Calculated properties

| formula | space group | system | functional | n(589 nm) with excitonic effects |
|---|---|---|---|---|
| monoclinic MgAl2SeS3 | Cm, monoclinic | - | HSE06+BSE | 2.309 |
| BeCdZn2S4 | R3m | +3% biaxial strain in the (0001) plane | HSE06+BSE | 2.536 |
| trigonal LaPbSbO6 | P312, trigonal | +2% (11-20) biaxial strain | HSE06+BSE | 2.105 |
| tetragonal B5N4P | I-4, tetragonal | ε = +2.4% along [001], all other strain components zero | HSE06+BSE | 2.408 |
| rhombohedral ZnPbF6 | R-3, rhombohedral | - | G0W0+BSE | 1.830 |
| trigonal AlBN2 | P3m1, trigonal | applied [11-20]–[1-100] shear of +4.5% | HSE06+BSE | 2.287 |
| monoclinic Sr2SiF8 | C2/m, monoclinic | +2% uniaxial strain parallel to [001] | HSE06+BSE | 1.495 |
| tetragonal Mg4SeTe3 | I-42m, tetragonal | - | G0W0+BSE | 2.474 |
| AlB2N3 | Imm2 | - | HSE06+BSE | 2.182 |
| tetragonal BeS | P42/mnm, tetragonal | ε = +1% along [001], all other strain components zero | HSE06+BSE | 2.382 |
| tetragonal MgAl2GeN4 | I-42m, tetragonal | - | HSE06+BSE | 2.284 |
| monoclinic Mg2BeS3 | Cc, monoclinic | applied [010]–[001] shear of +1.5% | HSE06+BSE | 2.361 |
| orthorhombic GaAl4N5 | Immm, orthorhombic | - | G0W0+BSE | 2.329 |
| AgAlSiSe4 | I-4 | +2% uniaxial strain along [001] | HSE06+BSE | 2.842 |
| orthorhombic PbSbO2I | Cmcm, orthorhombic | - | G0W0+BSE | 2.723 |
| tetragonal Mg4ZnO5 | I4/m, tetragonal | - | HSE06+BSE | 1.885 |